Crystal	Symmetry	observed	Method	Result
Li2CN2	I4/mmm	-	r²SCAN	electronic permittivity 2.63
Ge2SiO6	C2, #5	-	r²SCAN	electronic permittivity 2.73; lowest optical vibration 125 cm⁻¹; highest vibration at Γ, with the longitudinal shift 1123 cm⁻¹; width of negative permittivity between 770 and 1250 cm⁻¹ 6 cm⁻¹
Sr2CaICl5	Pca21, #29	-	r²SCAN	electronic permittivity 3.06
RbOH	Cmc21, #36	-	r²SCAN	electronic permittivity 2.47; lowest optical vibration at Γ 61 cm⁻¹; highest vibration at Γ, with the longitudinal shift 3578 cm⁻¹
PdRuAs2S2	P21, #4	-	r²SCAN	electronic permittivity 23.66
Na2PdS2	Cmc21	-	r²SCAN	electronic permittivity 6.13
Tl2VO2F3	Cm, #8	-	r²SCAN	electronic permittivity 3.32; lowest optical vibration at Γ 31 cm⁻¹; highest vibration at Γ, with the longitudinal shift 931 cm⁻¹
CuInSi2As4	I-4, #82	-	r²SCAN	electronic permittivity 13.42
KC4N3	R-3c, #167	-	r²SCAN	electronic permittivity 2.50; lowest optical vibration at Γ 48 cm⁻¹; highest vibration at Γ, with the longitudinal shift 2282 cm⁻¹
ScOF	Imma, #74	-	r²SCAN	electronic permittivity 3.04; lowest optical vibration 67 cm⁻¹; highest vibration at Γ, with the longitudinal shift 822 cm⁻¹; largest principal refractive index 1.94; largest principal Born charge of Sc 4.70 e
KF3	I4/mcm, #140	-	r²SCAN	electronic permittivity 2.49
SbAsF6	Pm	-	r²SCAN	electronic permittivity 2.45; lowest optical vibration at Γ 51 cm⁻¹; highest vibration at Γ, with the longitudinal shift 691 cm⁻¹; mean frequency of the polar vibrations 131 cm⁻¹
ScTeCl	P42/mmc, #131	-	r²SCAN	electronic permittivity 6.36
CdSn2Br6	R-3m, #166	-	r²SCAN	electronic permittivity 4.70
KVF6	R-3, #148	-	r²SCAN	electronic permittivity 2.49
V2O5	C2, #5	V2O5 (Pmmn): electronic permittivity = 4	r²SCAN	electronic permittivity 6.85; lowest optical vibration -150 cm⁻¹; highest vibration at Γ, with the longitudinal shift 1051 cm⁻¹; largest principal Born charge of V 9.69 e; largest principal refractive index 2.63
CaBe2N2	I4/mcm, #140	-	r²SCAN	electronic permittivity 4.77; lowest optical vibration 146 cm⁻¹; highest vibration at Γ, with the longitudinal shift 1152 cm⁻¹; polar coupling factor 1/ε∞ − 1/ε0 0.138
delta-K3AlF6	-	-	r²SCAN	electronic permittivity 1.91; lowest optical vibration -83 cm⁻¹; highest vibration at Γ, with the longitudinal shift 668 cm⁻¹
NaInCl2	P4/mmm	-	r²SCAN	electronic permittivity 4.53
ScAl2O3N	R3m, #160	-	r²SCAN	electronic permittivity 3.89; lowest optical vibration 174 cm⁻¹; highest vibration at Γ, with the longitudinal shift 852 cm⁻¹; largest principal refractive index 1.99; largest principal Born charge of Sc 4.14 e
NaSbF6	R-3, #148	-	r²SCAN	electronic permittivity 1.93
AcBiO2Se	Cm, #8	-	r²SCAN	electronic permittivity 6.52; lowest optical vibration at Γ 76 cm⁻¹; highest vibration at Γ, with the longitudinal shift 546 cm⁻¹; mean frequency of the polar vibrations 105 cm⁻¹
thorite (ThSiO4)	-	-	r²SCAN	electronic permittivity 3.51; lowest optical vibration at Γ 121 cm⁻¹; highest vibration at Γ, with the longitudinal shift 1038 cm⁻¹
KAcO2	P63/mmc, #194	-	GGA-PBEsol	electronic permittivity 3.66; lowest optical vibration at Γ 24 cm⁻¹; highest vibration at Γ, with the longitudinal shift 452 cm⁻¹; frequency of K in step with its own copies 116 cm⁻¹